Calculations on BaHf$_{2}$K$_{3}$O$_{12}$W$_{2}$ [No. 115] with G0W0@r2SCAN yield a narrowing of the bands at the Fermi level by G0W0 from r2SCAN of 6 %, an occupied bandwidth by G0W0 from r2SCAN of 0.31 eV and a quasiparticle weight Z at the Fermi level by G0W0 from r2SCAN of 0.59.
Calculations on Ca$_{3}$KN$_{12}$ [No. 191] with G0W0@r2SCAN yield a narrowing of the bands at the Fermi level by G0W0 from r2SCAN of 7 %, an occupied bandwidth by G0W0 from r2SCAN of 1.72 eV and a quasiparticle weight Z at the Fermi level by G0W0 from r2SCAN of 0.56.
With G0W0@r2SCAN, we obtain for Ba$_{3}$O$_{12}$Ta$_{4}$ [No. 229] a narrowing of the bands at the Fermi level by G0W0 from r2SCAN of 3 %, an occupied bandwidth by G0W0 from r2SCAN of 0.71 eV and a quasiparticle weight Z at the Fermi level by G0W0 from r2SCAN of 0.66.
With G0W0@r2SCAN, we obtain for KNbO2F [P4/mmm] a narrowing of the bands at the Fermi level by G0W0 from r2SCAN of 11 %, an occupied bandwidth by G0W0 from r2SCAN of 1.11 eV and a quasiparticle weight Z at the Fermi level by G0W0 from r2SCAN of 0.59.
With G0W0@r2SCAN, we obtain for Bi$_{3}$F$_{2}$O$_{4}$ [No. 136] a narrowing of the bands at the Fermi level by G0W0 from r2SCAN of -10 %, an occupied bandwidth by G0W0 from r2SCAN of 6.76 eV and a quasiparticle weight Z at the Fermi level by G0W0 from r2SCAN of 0.56.
Calculations on O$_{6}$Sr$_{2}$TaTi [No. 225] with G0W0@r2SCAN yield a narrowing of the bands at the Fermi level by G0W0 from r2SCAN of 5 %, an occupied bandwidth by G0W0 from r2SCAN of 0.60 eV and a quasiparticle weight Z at the Fermi level by G0W0 from r2SCAN of 0.58.
Calculations on TlAs2O6 [P-31m] with G0W0@r2SCAN yield a narrowing of the bands at the Fermi level by G0W0 from r2SCAN of -5 %, an occupied bandwidth by G0W0 from r2SCAN of 2.24 eV and a quasiparticle weight Z at the Fermi level by G0W0 from r2SCAN of 0.57.
With G0W0@r2SCAN, we obtain for Ba2HfNbO6 [Fm-3m] a narrowing of the bands at the Fermi level by G0W0 from r2SCAN of 10 %, an occupied bandwidth by G0W0 from r2SCAN of 0.56 eV and a quasiparticle weight Z at the Fermi level by G0W0 from r2SCAN of 0.61.
Calculations on Bi$_{3}$O$_{7}$Te [No. 20] with G0W0@r2SCAN yield a narrowing of the bands at the Fermi level by G0W0 from r2SCAN of -10 %, an occupied bandwidth by G0W0 from r2SCAN of 0.64 eV and a quasiparticle weight Z at the Fermi level by G0W0 from r2SCAN of 0.59.
With G0W0@r2SCAN, we obtain for Ca2TiNbO6 [P21/c] a narrowing of the bands at the Fermi level by G0W0 from r2SCAN of 11 %, an occupied bandwidth by G0W0 from r2SCAN of 0.50 eV and a quasiparticle weight Z at the Fermi level by G0W0 from r2SCAN of 0.56.
Calculations on Bi$_{2}$KO$_{6}$Rb [No. 225] with G0W0@r2SCAN yield a narrowing of the bands at the Fermi level by G0W0 from r2SCAN of -2 %, an occupied bandwidth by G0W0 from r2SCAN of 12.85 eV and a quasiparticle weight Z at the Fermi level by G0W0 from r2SCAN of 0.52.
Calculations on Hf$_{3}$Na$_{2}$S$_{6}$ [No. 12] with G0W0@r2SCAN yield a narrowing of the bands at the Fermi level by G0W0 from r2SCAN of 0.00 %, an occupied bandwidth by G0W0 from r2SCAN of 0.78 eV and a quasiparticle weight Z at the Fermi level by G0W0 from r2SCAN of 0.63.
Calculations on Bi$_{4}$FO$_{11}$Rb$_{4}$ [No. 123] with G0W0@r2SCAN yield a narrowing of the bands at the Fermi level by G0W0 from r2SCAN of -22 %, an occupied bandwidth by G0W0 from r2SCAN of 12.20 eV and a quasiparticle weight Z at the Fermi level by G0W0 from r2SCAN of 0.59.
With G0W0@r2SCAN, we obtain for Ge$_{2}$O$_{6}$Sb [No. 162] a narrowing of the bands at the Fermi level by G0W0 from r2SCAN of 0.00 %, an occupied bandwidth by G0W0 from r2SCAN of 12.38 eV and a quasiparticle weight Z at the Fermi level by G0W0 from r2SCAN of 0.60.
Calculations on O$_{2}$Ta [No. 225] with G0W0@r2SCAN yield a narrowing of the bands at the Fermi level by G0W0 from r2SCAN of 22 %, an occupied bandwidth by G0W0 from r2SCAN of 0.83 eV and a quasiparticle weight Z at the Fermi level by G0W0 from r2SCAN of 0.48.
With G0W0@r2SCAN, we obtain for In$_{5}$S$_{7}$ [No. 12] a narrowing of the bands at the Fermi level by G0W0 from r2SCAN of -6 %, an occupied bandwidth by G0W0 from r2SCAN of 1.03 eV and a quasiparticle weight Z at the Fermi level by G0W0 from r2SCAN of 0.67.
Calculations on Ba$_{2}$BiF$_{2}$ [No. 139] with G0W0@r2SCAN yield a narrowing of the bands at the Fermi level by G0W0 from r2SCAN of -1 %, an occupied bandwidth by G0W0 from r2SCAN of 2.21 eV and a quasiparticle weight Z at the Fermi level by G0W0 from r2SCAN of 0.66.
With G0W0@r2SCAN, we obtain for BaO$_{3}$Ta [No. 221] a narrowing of the bands at the Fermi level by G0W0 from r2SCAN of 8 %, an occupied bandwidth by G0W0 from r2SCAN of 1.13 eV and a quasiparticle weight Z at the Fermi level by G0W0 from r2SCAN of 0.66.
Calculations on AlCa$_{2}$GeO$_{6}$ [No. 225] with G0W0@r2SCAN yield a narrowing of the bands at the Fermi level by G0W0 from r2SCAN of 10 %, an occupied bandwidth by G0W0 from r2SCAN of 7.54 eV and a quasiparticle weight Z at the Fermi level by G0W0 from r2SCAN of 0.50.
Calculations on In$_{2}$NaS$_{3}$ [No. 71] with G0W0@r2SCAN yield a narrowing of the bands at the Fermi level by G0W0 from r2SCAN of -2 %, an occupied bandwidth by G0W0 from r2SCAN of 1.59 eV and a quasiparticle weight Z at the Fermi level by G0W0 from r2SCAN of 0.70.
With G0W0@r2SCAN, we obtain for cubic perovskite BaNbO3 [Pm-3m] a narrowing of the bands at the Fermi level by G0W0 from r2SCAN of 9 %, an occupied bandwidth by G0W0 from r2SCAN of 1.01 eV and a quasiparticle weight Z at the Fermi level by G0W0 from r2SCAN of 0.64.
Calculations on BiSn2O6 [P42/mnm] with G0W0@r2SCAN yield a narrowing of the bands at the Fermi level by G0W0 from r2SCAN of -13 %, an occupied bandwidth by G0W0 from r2SCAN of 9.83 eV and a quasiparticle weight Z at the Fermi level by G0W0 from r2SCAN of 0.58.
With G0W0@r2SCAN, we obtain for Ba$_{2}$Nb$_{5}$O$_{9}$ [No. 123] a narrowing of the bands at the Fermi level by G0W0 from r2SCAN of -2 %, an occupied bandwidth by G0W0 from r2SCAN of 9.07 eV and a quasiparticle weight Z at the Fermi level by G0W0 from r2SCAN of 0.65.
With G0W0@r2SCAN, we obtain for Ca$_{4}$FN$_{2}$ [No. 123] a narrowing of the bands at the Fermi level by G0W0 from r2SCAN of -6 %, an occupied bandwidth by G0W0 from r2SCAN of 3.07 eV and a quasiparticle weight Z at the Fermi level by G0W0 from r2SCAN of 0.58.